According to r2SCAN meta-GGA, NiSnOS (space group P-1) (remark: Some of its fitted couplings may be false, so none of these values can be relied on) has a Curie Weiss temperature of -599 K. At the r2SCAN meta-GGA level, CrCoPt2 (space group P4/mmm) shows an electrons per atom (filled shells, Cr 3d) of 4.9, a band centre from the Fermi level (filled shells, Cr 3d) of -2.43 eV, an electrons per atom (filled shells, Co 3d) of 7.6, a band centre from the Fermi level (filled shells, Co 3d) of -2.74 eV, an electrons per atom (filled shells, Pt 5d) of 9.0 and a band centre from the Fermi level (filled shells, Pt 5d) of -3.99 eV.